Ag₂SnS₂Te in Cmc2₁, no. 36, uniaxial strain ∥ [100]: +0.5%; DFT-HSE06; calculated minimum direct band gap 1.211 eV; strain energy 0.074 meV/atom; tension-positive uniaxial stress 0.209 GPa